Calculated properties

Within HSE06, substitutional Re on the Mg site in rocksalt magnesium monoxide (q = +2, 3 unpaired spins) is found to have an on-site force constant of Re (in any direction) of 37.5 eV/Å².